{"compound": "ZrGeO4 (zirconium germanate)", "space_group": "I-4m2", "system": "scandium on the zirconium site (Sc_Zr), substitution level 1/5", "method": "GGA-PBEsol", "net magnetic moment of the simulation cell (spin only) [μB]": 1, "maximum local spin moment [μB]": 0.124}
{"compound": "InCu2LaO4", "space_group": "C2/m", "system": "nitrogen on the oxygen site (N_O) (2-fold site), (001) biaxial strain ε∥ = +2% (ordered-cell indexing), 25% N", "method": "PBE+U", "net magnetic moment of the simulation cell (spin only) [μB]": 1, "maximum local spin moment [μB]": 0.377}
{"compound": "NaLiN2O6", "space_group": "R-3", "system": "Cd substituting for Li, 1 in 4", "method": "GGA-PBE", "net magnetic moment of the simulation cell (spin only) [μB]": 0.987, "maximum local spin moment [μB]": 0.086}
{"compound": "Zn3SSeTe", "space_group": "P3m1", "system": "bismuth on the sulfur site (Bi_S) (site 2 of 2), substitution level 1/6", "method": "r²SCAN+rVV10", "net magnetic moment of the simulation cell (spin only) [μB]": 1, "maximum local spin moment [μB]": 0.174}
{"compound": "Ga2Al3InN6", "space_group": "Cm", "system": "zinc on the indium site (Zn_In), substitution level 1/4", "method": "HSE03", "net magnetic moment of the simulation cell (spin only) [μB]": 1, "maximum local spin moment [μB]": 0.277}
{"compound": "SnSi3", "space_group": "R3m", "system": "Bi substituting for Si (next to 4 Si), 16.7% Bi", "method": "GGA-PBE", "remark": "doubtful", "net magnetic moment of the simulation cell (spin only) [μB]": 0.234, "maximum local spin moment [μB]": 0.100}
{"compound": "Al2GaBAs4", "space_group": "Cm", "system": "neutral aluminum vacancy (V_Al) (site 2 of 2), 32-atom host supercell", "method": "LDA", "remark": "doubtful: the moment doesn't fit the electron count, so bands are partly filled on this k-mesh", "net magnetic moment of the simulation cell (spin only) [μB]": 0.815, "maximum local spin moment [μB]": 0.199}
{"compound": "GaAl3O6", "space_group": "Pm", "system": "neutral Ga interstitial, 30-atom cell", "method": "WC", "remark": "doubtful: the moment doesn't fit the electron count, so bands are partly filled on this k-mesh", "net magnetic moment of the simulation cell (spin only) [μB]": 0.851, "maximum local spin moment [μB]": 0.225}
{"compound": "cristobalite-type boron phosphate", "space_group": "I-4", "system": "neutral boron antisite on the phosphorus site (B_P), 30-atom host supercell", "method": "r²SCAN+rVV10", "net magnetic moment of the simulation cell (spin only) [μB]": 2, "maximum local spin moment [μB]": 0.413}
{"compound": "Ti4HfPb5O15", "space_group": "Cm", "system": "neutral titanium antisite on the lead site (Ti_Pb) (site 2 of 5), 25-atom host supercell", "method": "GGA-PBEsol", "remark": "doubtful: the moment doesn't fit the electron count, so bands are partly filled on this k-mesh", "net magnetic moment of the simulation cell (spin only) [μB]": 1.497, "maximum local spin moment [μB]": 0.850}
{"compound": "CdNaP", "space_group": "P63mc", "system": "indium on the cadmium site (In_Cd), substitution level 1/8", "method": "PW91", "remark": "doubtful: the moment doesn't fit the electron count, so bands are partly filled on this k-mesh", "net magnetic moment of the simulation cell (spin only) [μB]": 0.556, "maximum local spin moment [μB]": 0.179}
{"compound": "Li6Cl5Br", "space_group": "P2/m", "system": "neutral chlorine vacancy (V_Cl) (site 2 of 3), 24-atom host supercell", "method": "GGA-PBEsol", "net magnetic moment of the simulation cell (spin only) [μB]": 1, "maximum local spin moment [μB]": 0.017}
{"compound": "InGaO3", "space_group": "P63/mmc", "system": "Cd substituting for Ga, 1 in 6", "method": "vdW-DF-C09", "net magnetic moment of the simulation cell (spin only) [μB]": 0.997, "maximum local spin moment [μB]": 0.146}
{"compound": "AlCrO2Cl2", "space_group": "Pmm2", "system": "nitrogen on the oxygen site (N_O) (site 2 of 2), 25% N doping", "method": "vdW-DF-C09", "net magnetic moment of the simulation cell (spin only) [μB]": 5, "maximum local spin moment [μB]": 2.495}
{"compound": "cubic BZO", "system": "bismuth on the zirconium site (Bi_Zr), substitution level 1/8", "method": "GGA-PBE", "remark": "doubtful", "net magnetic moment of the simulation cell (spin only) [μB]": 0.407, "maximum local spin moment [μB]": 0.054}
{"compound": "K3TaO8", "space_group": "I-42m", "system": "neutral K vacancy (4-fold site), 24-atom cell", "method": "SCAN", "net magnetic moment of the simulation cell (spin only) [μB]": 1, "maximum local spin moment [μB]": 0.110}